{"compound": "Eu4Zn7CuGa8", "space_group": "I-42m", "method": "PET-OMat-S (machine-learned potential)", "remark": "not the ground state", "transverse speed of sound in a polycrystal [km/s]": 1.852, "elastic Debye temperature [K]": 227.9}
{"compound": "Al4Te3SSe2", "space_group": "Cm", "method": "r2SCAN", "transverse speed of sound in a polycrystal [km/s]": 1.751, "elastic Debye temperature [K]": 183.9}